Crystal  Case  Theory  Remark  Activation energy relative to the start of the reaction path [eV]  Transition-state energy relative to the separated reactants [eV]  Overall activation barrier including desorption (largest uphill energy difference from any state to a later one) [eV]
α-cristobalite SiO2(101) at a single-silanol coverage of 4.9 groups/nm²  etch step (*O)3Zr(OH) + HF(g) → (*O)3ZrF + H2O(g) (HF replacing OH; Zr in place of the reacting Si atom), 1.63 nm² surface cell  HSE06-D3(BJ)//r2SCAN+rVV10 with a ωB97M-V cluster correction  r2SCAN+rVV10 missed its lab check on barriers; a barrierless path may exist; a higher saddle may lie on the way; the saddle covers only a later part of the step  0.41  -1.18  1.06